•N≡Ga3 dangling bond with an added F, near the interface of Al2SiO5 on GaN(0001), d = 1.2 Å into GaN, interface 2: N-polar GaN(000-1)/Al2SiO5
functional: HISS
remark: one site in one model; a lower structure may be missing; the passivant doesn't stay bonded at the defect; the defect moves or rebonds away from this site; its depth differs with its charge; the same calculation in HSE06 missed its lab check
(0/-1) charge transition level above the VBM of GaN: 0.49 eV
(-1/-2) charge transition level above the VBM of GaN: 2.37 eV

4H-carborundum (space group P6_3mc), complex of C-site S and C-site S (SC–SC), 4H polytype, charge +1, spin 1/2, on the hexagonal site of C and the quasi-cubic site of C, about Cs symmetry, nucleus: S with 4 Si at 2.17 to 2.55 Å, part of the defect, 3.36 Å from the atom with the most spin
functional: HSE06 hybrid DFT
remark: the isotropic part lacks core polarization
isotropic ³³S hyperfine constant: 4.57 MHz
uniaxial hyperfine constant (A∥ − a)/2 of sulfur-33: 0.10 MHz

reaction Ir(MeCp)(chd)* → Ir(cyclo[C(CH2)CHCHCHCH])(chd)* + H* on Ir(211) precovered with 7.7 NH per nm², 1.82 nm² cell, chd: 1,3-cyclohexadiene
functional: r2SCAN+rVV10//rev-vdW-DF2
remark: the same calculation in rev-vdW-DF2 missed its lab check on clean surfaces' barriers; an adsorbate's ring lies on the surface, and has nearly left its metal
activation energy from the adsorbed reactant: 0.90 eV

polar o-phase Hf0.5Zr0.5O2 (Pca2_1) doped with Mg on 3.12% of cation sites, with 1.56% of the O sites vacant for charge compensation and a further 1.56% vacant uncompensated, σ = 0, Zr16Hf15MgO62 SQS (one configuration), homogeneous P reversal through Pbcm, O anions traversing the metal planes
functional: HSE06 on r2SCAN+rVV10 geometries
calculated band gap (at the transition state): 2.17 eV

wurtzite-structure AlN with an overall cation-site Y fraction of 25% and the dopants placed only in every other basal plane, Al36Y12N48 cell at its equilibrium lattice parameters
functional: HSE06 on r2SCAN+rVV10 geometries
remark: this method missed its lab check
calculated band gap (counting any defect levels): 3.77 eV

elemental ruthenium (space group P6_3/mmc), Re randomly substituted for Ru, 6.2 defects per 100 lattice sites
functional: DFT (PBEsol)
d_min(Re–Re): 2.64 Å
smallest separation between any rhenium atom and its nearest ruthenium neighbour: 2.61 Å
d_min(Ru–Ru): 2.61 Å

CoSi2 (space group Fm-3m), cleavage through a sheet of interstitial B in the (111) plane, fluorite-type structure, 2.05 B per nm² or 1 per 4 primitive cells of the plane, neutral cell, cut between atomic planes 1.53 Å apart, with Si outermost on both sides
functional: r2SCAN meta-GGA
normal traction Tn at rigid opening δ = 0.25 Å: 24.0 GPa
normal traction Tn at rigid opening δ = 0.45 Å: 27.5 GPa
normal traction Tn at rigid opening δ = 0.65 Å: 25.3 GPa
normal traction Tn at rigid opening δ = 0.9 Å: 19.8 GPa
normal traction Tn at rigid opening δ = 1.4 Å: 8.07 GPa
normal traction Tn at rigid opening δ = 2.2 Å: 2.35 GPa

niobium subnitride (space group P-31m), Nb-site Li (LiNb)
functional: RPBE on r2SCAN geometries
remark: not checked against measurements
dissolution energy of Li with elemental bulk Li and Nb as reference states: 1.07 eV

the gas-phase dissociation Co(CO)(NO)(PMe3) → Co(CO)(NO) + PMe3
functional: PBE0-D3(BJ)//ωB97X-D3(BJ)
remark: not checked against measurements
bond dissociation energy (BDE) at 0 K: 1.67 eV

Pd2Si (space group P-62m), dissolved Au, rich limits set by the pure elements or spontaneous vacancies, ignoring other compounds
functional: r2SCAN meta-GGA
remark: this method missed its lab check
Pd-rich equilibrium activation enthalpy of diffusion via V_Pd, with its most stable site as the zero of energy: 3.80 eV
equilibrium activation energy Q for diffusion via Pd vacancies in the Si-rich limit, measured from its lowest-energy site: 1.53 eV

F on O's site in amorphous Ga-Zn oxide (Ga:Zn = 2:1), mean over sites
functional: HSE06 (relaxed in HSE06)
remark: a learned potential made the glass; not checked against measurements
Fermi level, counted upwards from the conduction band minimum, at which the ion takes two electrons and parts into a neutral O vacancy and a distant ion (charge +1): 0.10 eV

gallium mononitride, complex of Ga-site Mn and a N-site vacancy (MnGa–VN), charge -1, spin 2, about C1 symmetry, nucleus: Mn with 3 N at 2.10 to 2.14 Å, part of the defect and with the most spin
functional: HSE06 hybrid DFT
remark: not checked against measurements; may be spin-contaminated
⁵⁵Mn NQCC (eQV_zz/h): -31.9 MHz
η_EFG: 0.17

a 2-atom Ta cluster on bare NiAl(110), lowest form found, unreacted with the surface
functional: RPBE
remark: the same calculation in r2SCAN+rVV10 missed its lab check
energy gain per atom on clustering of isolated adatoms (positive if clustering is favourable): 0.54 eV
dissociation energy for loss of one atom as an isolated adatom: 1.07 eV
energy per atom above the bulk-metal reference: 2.40 eV
mean adsorption energy per atom relative to free atoms (positive = exothermic): 5.07 eV

monoclinic gallium sesquioxide, O-site Se (SeO), on O bonded to 3 Ga at 1.91 Å on average, magnetization 0 μB per cell at charge +4 and 1 μB per cell at charge +3, not the lowest-energy form at charge +4
functional: r2SCAN meta-GGA
remark: it has rearranged away from the named sites; one charge is never the lowest (negative U); an unsure charge correction; such energies were too low in their lab check
Eem^vert (e⁻ capture, initial q = +4): 0.53 eV

amorphous In-Ga-Zn oxide (In:Ga:Zn = 1:4:1), O atom (bonded to 2 In and 1 Ga; 3.95 Å from the defect) at an O vacancy with one H 2.5 Å away (charge +1; as H on metal; the missing O was bonded to 3 Ga; the metals nearest to the vacant site are Ga at 1.8 Å, Ga at 2.2 Å, Ga at 2.3 Å, Zn at 2.8 Å and Ga at 3.1 Å)
functional: r2SCAN meta-GGA
remark: not checked against measurements; a learned potential made the glass; without the cell's charged background, about 0.2 eV higher per unit of positive charge; with the core hole its sign may differ
ΔEB(O 1s, initial state) with respect to the pristine-film O average: 0.18 eV
initial-state O 1s core-level binding energy shift relative to the same atom in the defect-free structure: 0.30 eV

amorphous In-Zn oxide (In:Zn = 1:3), O atom (bonded to 4 Zn; 3.87 Å from the defect) at interstitial H (charge +1; as a hydroxyl; nearest metals Zn at 2.3 Å, Zn at 2.4 Å, In at 2.6 Å, In at 2.8 Å and In at 2.9 Å)
functional: HSE06 on r2SCAN geometries
remark: such values missed their lab check; a learned potential made the glass
¹⁷O quadrupole coupling constant (C_Q): 3.53 MHz